Calculated properties

An ordered alloy with B on 1 of 8 Si sites in silicon (Si) (space group Fd3̄m) (P4̄3m Si₇B cell, zero net charge, [111] tensile loading, transverse and shear stresses relaxed) was studied in r²SCAN, where its volume change at 15% tensile strain equals 9.2 %, its volume change at 17.5% tensile strain equals 11.4 %, its volume change at 18.2% tensile strain equals 12.1 %, its volume change at 18.8% tensile strain equals 12.5 % and its volume change at 19.4% tensile strain equals 13.1 %.

Within r²SCAN-D4//ωB97X-D3(BJ), the gas-phase dissociation B(NMe2) → B + NMe2 (remark: not checked against measurements) is found to have a BDE at 0 K of 4.97 eV.

breakdown of Al(CH₃)₂Cl already adsorbed on molybdenum (111) into Al(CH₃)Cl* and CH₃* was studied in RPBE//rev-vdW-DF2 (remark: this method puts whole depositions too far uphill), where its ΔE of reaction with adsorbates at infinite separation equals 0.10 eV.

Within GGA-PBEsol, ruthenium monosilicide (RuSi) (space group Pm3̄m) (tensile loading in the [111] direction, uniaxial stress state) (remark: not checked against measurements; in r2SCAN an instability sets in before the peak) is found to have an engineering tensile strain at peak stress of 27.5 %.

the reaction Rh(acac)(cod)(g) → Rh(s) + CH2CO(g) + 5 C2H2(g) + CO(g) + 7/2 H2(g) (acac: acetylacetonate, cod: 1,5-cyclooctadiene) was studied in ωB97M-V with measured sublimation enthalpies (remark: this method missed its lab check), where its ΔH_rxn(298 K) equals 13.20 eV.

the gas-phase ion-pair formation e⁻ + ZnMe(SMe) → ZnMe⁺ + SMe⁻ + e⁻ was studied in ωB97M-V//ωB97X-D3(BJ) (remark: not checked against measurements), where its thermodynamic threshold energy at 0 K equals 8.84 eV.

molybdenum disilicide (MoSi₂) (space group I4/mmm) (C11b-type, [001] tensile loading, transverse and shear stresses relaxed) was studied in r²SCAN, where its initial modulus of elasticity equals 507 GPa.

Within r²SCAN-D4/SMD//B3LYP-D4, Ge-Si bond oxidation by H₂O₂(aq) (SiGe under native oxide, cluster model Ge(OSiH₃)(SiH₃)₂-SiH₃) (3 additional explicit water molecules, 1 M etchant, stepwise oxidation) (remark: this method missed its lab check; in ωB97M-V/SMD it lies below a neighboring minimum, so is no barrier from that side) is found to have a relative Gibbs energy of TS1 (Si-O bond forming and H transfer, 25 °C, separated reactants taken as zero) of 55.7 kJ/mol.

an isolated pair of neutral C and Cd atoms (lowest electronic state found, relative to the separate atoms) was studied in scalar-relativistic CCSD(T) (remark: not checked against measurements), where its pair potential V(r) at r = 0.15 Å equals 9487.5 eV, its pair potential V(r) at r = 0.2 Å equals 5578.7 eV, its pair potential V(r) at r = 0.25 Å equals 3499.1 eV, its pair potential V(r) at r = 0.3 Å equals 2290.7 eV, its pair potential V(r) at r = 0.35 Å equals 1566.0 eV and its pair potential V(r) at r = 0.4 Å equals 1115.7 eV.

Ca-substituted perovskite SrTiO₃ (4 Ca on Sr sites per 8 formula units) (one quasi-random cell, (001) film clamped to the lattice of SrMoO3, space group Pm, pseudocubic axes a ≤ b) was studied in LDA (remark: the same calculation in r2SCAN+rVV10 missed its lab check; the perovskite cell's tilts and polarity may come from its cation order; for one orientation of the dopants; the cell is polar, so this may be a frozen ferroelectric's response; r2SCAN+rVV10 missed a lab check of how strain shifts anatase's soft mode; omits the quantum motion that keeps real SrTiO3 non-polar), where its soft-mode frequency (E ∥ a) equals 171 cm-1, its soft-mode frequency (E ∥ b) equals 69 cm-1, its c-axis soft-mode frequency equals 104 cm-1, its proportion of the ionic dielectric response along a arising from the soft phonon equals 0.10, its proportion of the ionic dielectric response along b arising from the soft phonon equals 0.45 and its proportion of the ionic dielectric response along c arising from the soft phonon equals 0.18.

Nb₃SnS₆ (space group P6₃22) (geometry optimized at the r²SCAN level) was studied in GGA-PBEsol, where its G/A (ballistic) across (0001) equals 0.0594 ×10¹⁵ S/m², its G/A (ballistic) across (101̄0) equals 0.254 ×10¹⁵ S/m², its G/A (ballistic) across (112̄0) equals 0.254 ×10¹⁵ S/m² and its G/A (ballistic) across (101̄1) equals 0.241 ×10¹⁵ S/m².

Within B2GP-PLYP-D3(BJ)//ωB97X-D3(BJ), the gas-phase ion-pair formation e⁻ + ZrCl2(OMe) → ZrCl(OMe)⁺ + Cl⁻ + e⁻ (remark: not checked against measurements) is found to have a thermodynamic threshold energy at 0 K of 8.31 eV.